Simulation summary

Pca2_1 ZrO₂ (001) slab in vacuum (6 cation layers), polar axis c, at +1.5% biaxial strain, with 1 × (OH⁻ added on the positive face and H⁺ added on the negative face) per 27 Å² cell by one-shot HSE06 on r2SCAN+rVV10 orbitals and geometries (remark: not checked against measurements; sensitive to the arrangement of H; the k-mesh can miss a band edge) → electron affinity (from the bulk band edge, polarization's positive face) 1.94 eV, electron affinity (from the bulk band edge, polarization's negative face) 1.73 eV
a free-standing (110) film of 8 cation layers cut from polar orthorhombic (Pca21) HfO2, polar axis c, with 1 HF taken up on each face per 36 Å² cell by HSE06 on r2SCAN+rVV10 geometries (remark: not checked against measurements; sensitive to the arrangement of H; the k-mesh can miss a band edge) → electron affinity (from the bulk band edge, mean of both faces) 2.24 eV